formula  symmetry  method  remark  computed max. energy gap near EF [eV]  computed HOMO-LUMO energy gap ΔEHL [eV]
Ba2LaRuO6  P-1  HISS  not the ground state  3.241  3.241